Computed values

lanthanum yttrium antimonide LaYSb2 (R-3m), (11-20) facet, 6.8 Å thin film / DFT (PBEsol) / average DOS within approximately ±0.2 eV of the Fermi level: 0.567 states/eV per atom
Zr2HfCN2 (P-3m1) / DFT (PBEsol) / average DOS within approximately ±0.2 eV of the Fermi level: 0.283 states/eV per atom
cobalt nickel silicide Co2NiSi6 (I4/mmm) / r2SCAN+rVV10 / average DOS within approximately ±0.2 eV of the Fermi level: 0.232 states/eV per atom
hafnium zirconium niobium nitride HfZrNbN3 (I4mm), (110) facet, 4.5 Å thin film / DFT (PBE) / average DOS within approximately ±0.2 eV of the Fermi level: 0.447 states/eV per atom
TaNb3C4 (R-3m), (11-20) surface, 4.7 Å film / DFT (PBEsol) / average DOS within approximately ±0.2 eV of the Fermi level: 0.590 states/eV per atom
Ta-W-Mo compound TaWMo (Fmm2), (010) facet, 4.5 Å thin film / DFT (PBE) / average DOS within approximately ±0.2 eV of the Fermi level: 1.116 states/eV per atom
B1 ZrN (001), 15.9 Å thin film / optB86b-vdW / average DOS within approximately ±0.2 eV of the Fermi level: 0.356 states/eV per atom
TiGeSi (001) (C2/c), 10.8 Å thin film / DFT (PBE) / average DOS within approximately ±0.2 eV of the Fermi level: 0.655 states/eV per atom
yttrium germanide YGe3 (Cmcm), (001) facet, 9.7 Å thin film / r2SCAN+SOC (remark: doubtful) / average DOS within approximately ±0.2 eV of the Fermi level: 0.482 states/eV per atom
titanium hydride TiH2, (111)-oriented slab, approximately 10 Å thick, with Cl on the outermost H sites / DFT (PBE) / average DOS within approximately ±0.2 eV of the Fermi level: 0.504 states/eV per atom
titanium palladium germanide TiPdGe (P-62m) / DFT (PBEsol) (remark: doubtful) / average DOS within approximately ±0.2 eV of the Fermi level: 0.506 states/eV per atom
WSiC2 (11-20) (P63mc), 7.7 Å thin film / r2SCAN+SOC / average DOS within approximately ±0.2 eV of the Fermi level: 0.413 states/eV per atom
HfZr2N3 (Immm), (001) surface, 9.6 Å film / optB86b-vdW / average DOS within approximately ±0.2 eV of the Fermi level: 0.386 states/eV per atom
Zr-Cd compound ZrCd2 (I4/mmm), (110) facet, 6.6 Å thin film / DFT (PBEsol) / average DOS within approximately ±0.2 eV of the Fermi level: 0.963 states/eV per atom
C49 TiSi2 (001), 5.4 Å thin film / DFT-LDA / average DOS within approximately ±0.2 eV of the Fermi level: 0.494 states/eV per atom
B11 AgTi (110) (P4/nmm), 4.1 Å thin film / DFT (PBEsol) / average DOS within approximately ±0.2 eV of the Fermi level: 1.279 states/eV per atom
Fe-Co-Pd compound Fe2CoPd (P4/mmm), (110) facet, 5.7 Å thin film / DFT (PBE) / average DOS within approximately ±0.2 eV of the Fermi level: 0.688 states/eV per atom / maximum local spin moment: 2.981 Bohr magnetons
chromium titanium zirconium nitride CrTiZrN3 (Imm2), (010) facet, 6.6 Å thin film / DFT (PBE) / average DOS within approximately ±0.2 eV of the Fermi level: 0.367 states/eV per atom / degree of spin polarisation around EF: 10.80 % / maximum local spin moment: 2.454 Bohr magnetons
molybdenum cobalt sulfide Mo2CoS4 (C2/m), (100) facet, 16.6 Å thin film / DFT (PBEsol) / average DOS within approximately ±0.2 eV of the Fermi level: 0.566 states/eV per atom
manganese iron telluride Mn3FeTe4 (P-3m1), (10-10) facet, 7.1 Å thin film / optB88-vdW / average DOS within approximately ±0.2 eV of the Fermi level: 0.813 states/eV per atom / degree of spin polarisation around EF: 1.75 % / maximum local spin moment: 3.757 Bohr magnetons
φ-In2Ag (101) (I4/mcm), 6.6 Å thin film / DFT (PBE) / average DOS within approximately ±0.2 eV of the Fermi level: 0.508 states/eV per atom
Rh-Pd compound RhPd, (110)-oriented slab, roughly 8 Å in thickness, a {100} face of the cubic parent, outermost palladium substituted with iron / DFT (PBE) / average DOS within approximately ±0.2 eV of the Fermi level: 1.349 states/eV per atom / degree of spin polarisation around EF: 14.02 % / maximum local spin moment: 3.181 Bohr magnetons
Sb4As3Br3 (C2/m) / optB86b-vdW / average DOS within approximately ±0.2 eV of the Fermi level: 0.154 states/eV per atom
ReSTe (P63mc), ultrathin sheet, 1 monolayer / PBE+D3(BJ) / average DOS within approximately ±0.2 eV of the Fermi level: 0.741 states/eV per atom
L12 Fe3Ge (111), 6.3 Å thin film / DFT-LDA (remark: doubtful) / average DOS within approximately ±0.2 eV of the Fermi level: 0.789 states/eV per atom / degree of spin polarisation around EF: -54.33 %
tantalum manganese germanide TaMnGe4 (C2/m) / DFT-LDA / average DOS within approximately ±0.2 eV of the Fermi level: 0.424 states/eV per atom / degree of spin polarisation around EF: 9.85 % / maximum local spin moment: 0.993 Bohr magnetons
CSi3 (11-20) (R3m), 10.2 Å thin film / DFT (PBEsol) / average DOS within approximately ±0.2 eV of the Fermi level: 0.308 states/eV per atom
rock-salt LuBi (Fm-3m) / revPBE / average DOS within approximately ±0.2 eV of the Fermi level: 0.146 states/eV per atom
titanium vanadium silicide TiVSi4 (Amm2), (010) facet, 3.5 Å thin film / rVV10 / average DOS within approximately ±0.2 eV of the Fermi level: 1.223 states/eV per atom
Cu, (001)-oriented slab, with a thickness of about 11 Å / DFT (PBE) / average DOS within approximately ±0.2 eV of the Fermi level: 0.342 states/eV per atom
HfCoNiSi2 (C2/m), (010) surface, 7.4 Å film / WC / average DOS within approximately ±0.2 eV of the Fermi level: 0.938 states/eV per atom
nickel palladium silicide NiPdSi (F-43m), (110) facet, 7.8 Å thin film / DFT (PBE) / average DOS within approximately ±0.2 eV of the Fermi level: 0.614 states/eV per atom